We ran LDA on CuSe3Br (space group Pmna, No. 53) and found that its calculated Eg^dir is 0.74 eV.